Computed values

crystal  space group  system  theory  result
PbCr₂GeO₆  P4mm  with the lattice vectors of PbTi₂GeO₆  LAK  average DOS within approximately ±0.2 eV of the Fermi level 0.403 states/eV per atom; spin polarisation of the electronic states near the Fermi level 100 %; largest atomic spin magnetic moment 2.353 μ_B
TaGe  I-4m2  -  PBEsol  average DOS within approximately ±0.2 eV of the Fermi level 0.578 states/eV per atom